rev-vdW-DF2 gives the reaction CpH* → (Cp)* + H* on Ru/Si-terminated CsCl-type RuSi(110) a C-H bond length in the transition state (breaking bond) of 1.65 Å, an abs(ν_imag) at the TS, rigid slab of 520 cm⁻¹, a total net Bader charge of the adsorbed species in the TS geometry of -0.30 e and a ZPE difference between transition state and initial state of -0.18 eV.